Computed values

OFR2 run on MoTiW2Te8 [P-6m2, no. 187], ε_[11-20] = +1.5%, uniaxial finished: electronic density of states near the Fermi level (within about 0.4 eV) = 0.248 states/eV per atom
PBEsol run on Mg4ZnCd3Hg4 [P-43m], on the lattice of Mg4ZnCd3In4 finished: electronic density of states near the Fermi level (within about 0.4 eV) = 0.388 states/eV per atom